DFT results

1. aminated m-HfO₂(001) with 3.8 bridging NH₂/nm² and 3.8 bridging OH/nm², surface N atom (bonded to 2 H, and to C of the adsorbate; donating an H bond to O; 1.7 Å above the adsorbate-free surface's top heavy atom) beside reacted CoCp(CO)2 (turned into C7H7CoNO2 (with NH2 from the slab, on Hf)), adsorbed at a surface density of 0.95 × 10¹⁴ per cm²: HSE06 ΔSCF on r²SCAN+rVV10 geometries (remark: its lab check passed, but had no case like this; the surface is metastable, as it has a lower form; other products may be lower; less sure, as electrons probably drifted into a level that the hole pulls down) N 1s core ionization energy (relative to the vacuum level of the surface with no adsorbate, calibrated using one experimental peak) 404.40 eV
2. uncovered (100) face of copper, N atom (bonded to 5 Cu of the surface) of adsorbed atomic N, adsorbed at a surface density of 0.99 × 10¹⁴ per cm²: RPBE ΔSCF on r²SCAN+rVV10 geometries N 1s BE (vs. E_F, one-point calibration to experiment) 396.47 eV
3. bare (0001) β-Si₃N₄, surface N atom (bonded to H and 2 Si; 0.3 Å below the adsorbate-free surface's top heavy atom) beside reacted SiH(NMe2)3 (split into C6H18N3Si (on N and Si) and H (on N)), adsorbed at a surface density of 0.67 × 10¹⁴ per cm²: PBEsol ΔSCF on r²SCAN+rVV10 geometries (remark: its lab check passed, but had no case like this; the surface is metastable, as it has a lower form; other products may be lower) N 1s core ionization energy (relative to the vacuum level of the surface with no adsorbate, calibrated using one experimental peak) 403.69 eV, XPS chemical shift of N 1s from the substrate component 0.88 eV